DFT results

monoclinic GaSBr (C2/m, No. 12) by r2SCAN+rVV10 => average volume per atom 25.8 A^3/atom
Mg2HgZnSe4 (I-42m) by HISS+SOC => average electron effective mass 0.17 m_0
monoclinic Cs2Al2As2S (C2/m, No. 12) by WC => theoretical lowest direct band-gap energy E_dir 1.705 eV
rhombohedral AuGaO2 (R-3m, No. 166), under an applied pressure of 15 GPa by r²SCAN => average volume per atom 11.2 A^3/atom
rhombohedral Li2TaBiO6 (R3, No. 146), +1.5% biaxial strain in (0001), no Poisson relaxation by M06-HF => theoretical lowest direct band-gap energy E_dir 9.458 eV
orthorhombic K2AuBr2Cl2 (Cmmm, No. 65), under biaxial strain of -1.5% in the (001) plane by GGA-PBEsol => N(E) within ~0.2 eV of E_F 0.395 states/eV per atom, E_strain 1.288 meV/atom, average in-plane normal stress (+ tensile, − compressive) -0.518 GPa
Pt2CdZn (Pmmm) by SCAN => formation energy per atom -0.46 eV atom⁻¹
cubic Mg4Au4Cd3Ga (P-43m, No. 215) by MACE-MPA-0 (machine-learned potential) (remark: without LO-TO splitting) => top zone-centre optical mode 202 1/cm
monoclinic MgSnF6 (magnesium hexafluorostannate) (C2/m, No. 12) by WC => formation energy per atom -2.90 eV atom⁻¹
rhombohedral CsRbPtH2 (R3m, No. 160) by GGA-PBEsol => formation energy per atom -0.30 eV atom⁻¹
hexagonal SrAuSi (P63/mmc, No. 194) by HSE => theoretical VBM–CBM gap 0.00 eV
InGa4PBi4 (R3m), on the lattice of InGa4PSb4 by r²SCAN => lowest optical phonon frequency at Γ (imaginary shown as negative) 15.56 1/cm
rhombohedral Ga5N2P3 (R3m, No. 160) by PET-MAD-S 1.6 (machine-learned potential) => formation energy per atom -0.34 eV atom⁻¹
hexagonal CrP2 (chromium diphosphide) (P63/mmc, No. 194) by SOGGA11 (remark: doubtful: the gap is so narrow that the bands may be inverted) => hole effective mass (harmonic mean over directions) 0.729 m_0
SrCaSe4 (P2/c) by HSEsol => lowest optical phonon frequency at Γ (imaginary shown as negative) 27.62 1/cm
BaMgAl3 (I-4m2), +2% uniaxial strain along [100] by r²SCAN => c-axis length 11.72 Å, mass density 3.160 g/cc, average nearest-neighbour interatomic distance 2.906 Å, shortest Ba–neighbor distance in the first coordination shell 3.553 Å, longest Ba–X distance (X = first-shell neighbor) 3.772 Å, avg. transverse strain ε_T -0.428 %